Computed values

Compound, Space group, expt., Functional, Remark, Result
Al6P3SbAs2, No. 5, -, PET-MAD-S 1.6 (machine-learned potential), -, GH 40.80 GPa; Hill-averaged Young's modulus 102.1 GPa; max. Γ phonon freq. (computed cell) 399.0 cm⁻¹; enthalpy of mixing ΔH_mix from the P-4m2 end members Al2PSb and Al2PAs 8.854 meV atom⁻¹
Na4Br3Cl, No. 221, -, GGA-PBE, -, GH 12.17 GPa; Hill-averaged Young's modulus 30.57 GPa; max. Γ phonon freq. (computed cell) 150.6 cm⁻¹; enthalpy of mixing ΔH_mix from the Fm-3m end members NaCl and NaBr 8.107 meV atom⁻¹; Poisson's ratio (Hill) 0.256; polycrystalline longitudinal elastic wave velocity vl 3.576 km s⁻¹
FeNi2, No. 10, -, EAM (force field), -, GH 137.2 GPa; Hill-averaged Young's modulus 353.9 GPa; Poisson's ratio (Hill) 0.290; polycrystalline longitudinal elastic wave velocity vl 7.110 km s⁻¹; polycrystalline shear wave velocity 3.866 km s⁻¹; Debye temperature derived from elastic moduli 587.4 K
FeCoB2, No. 31, -, MACE-MPA-0 (machine-learned potential), -, GH 156.3 GPa; Hill-averaged Young's modulus 390.8 GPa
In2Ga2SSe3, No. 156, -, SevenNet-l3i5+D3(BJ) (machine-learned potential), -, GH 11.88 GPa; Hill-averaged Young's modulus 31.76 GPa; elastic stiffness coefficient c11 68.94 GPa; elastic stiffness coefficient c12 36.73 GPa; elastic stiffness coefficient c13 14.10 GPa; elastic stiffness coefficient c33 42.36 GPa
RuPt2NiAl4, Pmmm, -, PET-OMat-S (machine-learned potential), -, GH 62.78 GPa; Hill-averaged Young's modulus 168.9 GPa; Poisson's ratio (Hill) 0.345; polycrystalline longitudinal elastic wave velocity vl 5.160 km s⁻¹; polycrystalline shear wave velocity 2.510 km s⁻¹; Debye temperature derived from elastic moduli 350.9 K
Ba2SeS, No. 123, -, PBEsol+D3, -, GH 24.63 GPa; Hill-averaged Young's modulus 62.25 GPa; enthalpy of mixing ΔH_mix from the Fm-3m end members BaS and BaSe 12.39 meV atom⁻¹; Poisson's ratio (Hill) 0.264; polycrystalline longitudinal elastic wave velocity vl 3.982 km s⁻¹; polycrystalline shear wave velocity 2.255 km s⁻¹
In2PSb, No. 156, -, PET-OMat-S (machine-learned potential), -, GH 18.65 GPa; Hill-averaged Young's modulus 49.05 GPa; elastic stiffness coefficient c11 73.42 GPa; elastic stiffness coefficient c12 34.49 GPa; elastic stiffness coefficient c13 22.39 GPa; elastic stiffness coefficient c33 92.19 GPa
Rb3NaMg4F12, No. 229, -, SevenNet-0 (machine-learned potential), -, GH 37.84 GPa; Hill-averaged Young's modulus 95.06 GPa; max. Γ phonon freq. (computed cell) 418.6 cm⁻¹; enthalpy of mixing ΔH_mix from the Pm-3m end members RbMgF3 and NaMgF3 2.128 meV atom⁻¹; Poisson's ratio (Hill) 0.256; polycrystalline longitudinal elastic wave velocity vl 5.602 km s⁻¹
Cd2SSe, P-4m2, -, DFT-LDA, -, GH 16.54 GPa; Hill-averaged Young's modulus 45.71 GPa; elastic stiffness coefficient c11 93.10 GPa; elastic stiffness coefficient c12 43.04 GPa; elastic stiffness coefficient c13 57.99 GPa; elastic stiffness coefficient c33 76.54 GPa
InCu3O2, R-3m, -, SevenNet-0 (machine-learned potential), doubtful: it relaxed to a cell whose proportions differ from the given one's by over 8%, GH 14.80 GPa; Hill-averaged Young's modulus 41.69 GPa; elastic stiffness coefficient c11 100.7 GPa; elastic stiffness coefficient c12 57.68 GPa; elastic stiffness coefficient c13 61.30 GPa; elastic stiffness coefficient c33 132.1 GPa
corundum-type In2O3, -, "In2O3 (phase not stated): Young's modulus = 160.03 GPa (film, 298 K, crystallised by plasma bombardment at -800 V bias, on glass, 30 nm indentation depth, nanoindentation)", r²SCAN, -, GH 68.58 GPa; Hill-averaged Young's modulus 182.1 GPa; elastic stiffness coefficient c11 298.8 GPa; elastic stiffness coefficient c12 157.6 GPa; elastic stiffness coefficient c13 119.3 GPa; elastic stiffness coefficient c33 226.8 GPa
Ti2SnN3Br, No. 123, -, PET-OMat-S (machine-learned potential), -, GH 73.98 GPa; Hill-averaged Young's modulus 190.0 GPa; elastic stiffness coefficient c11 329.0 GPa; elastic stiffness coefficient c12 78.45 GPa; elastic stiffness coefficient c13 63.79 GPa; elastic stiffness coefficient c33 261.6 GPa
In4Ga2As5Sb, No. 156, -, GGA-PBE, doubtful, GH 21.09 GPa; Hill-averaged Young's modulus 55.31 GPa; elastic stiffness coefficient c11 77.03 GPa; elastic stiffness coefficient c12 43.46 GPa; elastic stiffness coefficient c13 25.31 GPa; elastic stiffness coefficient c33 98.40 GPa
CdZn3O4, No. 8, -, GGA-PBEsol, -, GH 29.11 GPa; Hill-averaged Young's modulus 81.39 GPa
HfNb3Al2C2, P3m1, -, PET-OMAD-S (machine-learned potential), -, GH 103.1 GPa; Hill-averaged Young's modulus 252.3 GPa; elastic stiffness coefficient c11 274.4 GPa; elastic stiffness coefficient c12 78.49 GPa; elastic stiffness coefficient c13 97.27 GPa; elastic stiffness coefficient c33 276.9 GPa
NbW6, C2/m, -, PET-OMat-S (machine-learned potential), -, GH 122.1 GPa; Hill-averaged Young's modulus 319.3 GPa; Poisson's ratio (Hill) 0.307; polycrystalline longitudinal elastic wave velocity vl 5.040 km s⁻¹; polycrystalline shear wave velocity 2.659 km s⁻¹; Debye temperature derived from elastic moduli 348.2 K
ReMoWO9, P3m1, -, MACE-MPA-0 (machine-learned potential), -, GH 77.79 GPa; Hill-averaged Young's modulus 201.2 GPa; max. Γ phonon freq. (computed cell) 961.0 cm⁻¹; Poisson's ratio (Hill) 0.293; polycrystalline longitudinal elastic wave velocity vl 6.676 km s⁻¹; polycrystalline shear wave velocity 3.611 km s⁻¹
Al4As3P, No. 215, -, GFN1-xTB (tight binding), -, GH 30.44 GPa; Hill-averaged Young's modulus 79.52 GPa; max. Γ phonon freq. (computed cell) 386.2 cm⁻¹; enthalpy of mixing ΔH_mix from the F-43m end members AlP and AlAs -20.06 meV atom⁻¹; Poisson's ratio (Hill) 0.306; empirical Vickers hardness estimate 4.596 GPa
ScAl4InN6, Cm, -, PET-OMAD-S (machine-learned potential), -, GH 141.2 GPa; Hill-averaged Young's modulus 351.5 GPa; max. Γ phonon freq. (computed cell) 758.2 cm⁻¹; enthalpy of mixing ΔH_mix from the C2/m end members Sc5InN6 and Al5InN6 57.83 meV atom⁻¹
Ga2Al2As3Sb, No. 160, -, PET-MAD-S 1.6 (machine-learned potential), -, GH 36.91 GPa; Hill-averaged Young's modulus 92.39 GPa; elastic stiffness coefficient c11 116.7 GPa; elastic stiffness coefficient c12 37.80 GPa; elastic stiffness coefficient c13 29.90 GPa; elastic stiffness coefficient c33 128.9 GPa
Na8SnGeO6, No. 1, -, SevenNet-0 (machine-learned potential), -, GH 16.89 GPa; Hill-averaged Young's modulus 42.92 GPa; max. Γ phonon freq. (computed cell) 577.2 cm⁻¹; enthalpy of mixing ΔH_mix from the P1 end members Na4SnO3 and Na4GeO3 2.017 meV atom⁻¹; Poisson's ratio (Hill) 0.270; polycrystalline longitudinal elastic wave velocity vl 4.254 km s⁻¹
Sn2GeSi, No. 12, -, PET-OMAD-S (machine-learned potential), -, GH 23.41 GPa; Hill-averaged Young's modulus 61.27 GPa; Poisson's ratio (Hill) 0.309; empirical Vickers hardness estimate 3.535 GPa; polycrystalline longitudinal elastic wave velocity vl 4.075 km s⁻¹; polycrystalline shear wave velocity 2.144 km s⁻¹
LuGaB4, No. 65, -, SevenNet-l3i5 (machine-learned potential), -, GH 83.72 GPa; Hill-averaged Young's modulus 217.6 GPa; max. Γ phonon freq. (computed cell) 1001 cm⁻¹; Poisson's ratio (Hill) 0.300; polycrystalline longitudinal elastic wave velocity vl 6.103 km s⁻¹; polycrystalline shear wave velocity 3.263 km s⁻¹
Ce3ZrO8, No. 221, -, SevenNet-l3i5 (machine-learned potential), -, GH 75.56 GPa; Hill-averaged Young's modulus 199.9 GPa; max. Γ phonon freq. (computed cell) 581.9 cm⁻¹; Poisson's ratio (Hill) 0.323; polycrystalline longitudinal elastic wave velocity vl 6.515 km s⁻¹; polycrystalline shear wave velocity 3.334 km s⁻¹
Ge2SnN4, No. 160, -, PET-OMat-S (machine-learned potential), -, GH 120.4 GPa; Hill-averaged Young's modulus 297.0 GPa; elastic stiffness coefficient c11 377.0 GPa; elastic stiffness coefficient c12 109.7 GPa; elastic stiffness coefficient c13 76.06 GPa; elastic stiffness coefficient c33 393.6 GPa
B6AsP2Sb3, No. 157, -, GGA-PBE, -, GH 105.2 GPa; Hill-averaged Young's modulus 243.5 GPa; max. Γ phonon freq. (computed cell) 720.7 cm⁻¹; enthalpy of mixing ΔH_mix from the P3m1 end members B2PSb and B2AsSb -5.399 meV atom⁻¹; Poisson's ratio (Hill) 0.157; empirical Vickers hardness estimate 15.89 GPa
Hf3ZrSi4C8, No. 8, -, PET-MAD-S 1.6 (machine-learned potential), -, GH 58.84 GPa; Hill-averaged Young's modulus 158.7 GPa; max. Γ phonon freq. (computed cell) 867.4 cm⁻¹; enthalpy of mixing ΔH_mix from the Cm end members HfSiC2 and ZrSiC2 -4.079 meV atom⁻¹; Poisson's ratio (Hill) 0.349; polycrystalline longitudinal elastic wave velocity vl 6.091 km s⁻¹
Ta2NbV3N6, No. 174, -, PET-OMat-S (machine-learned potential), -, GH 157.1 GPa; Hill-averaged Young's modulus 400.6 GPa; elastic stiffness coefficient c11 471.2 GPa; elastic stiffness coefficient c12 222.5 GPa; elastic stiffness coefficient c13 166.8 GPa; elastic stiffness coefficient c33 624.4 GPa
CoAuGe2, No. 31, -, MACE-MPA-0 (machine-learned potential), -, GH 32.19 GPa; Hill-averaged Young's modulus 86.86 GPa
Si3C2Ge, No. 44, -, PET-OMAD-S (machine-learned potential), -, GH 106.8 GPa; Hill-averaged Young's modulus 259.7 GPa
Si7Ge, No. 215, -, GGA-PBE, -, GH 61.00 GPa; Hill-averaged Young's modulus 147.8 GPa; mixing energy relative to Si and Ge in the Fd-3m structure 7.438 meV atom⁻¹; Poisson's ratio (Hill) 0.211; empirical Vickers hardness estimate 9.212 GPa; polycrystalline longitudinal elastic wave velocity vl 7.874 km s⁻¹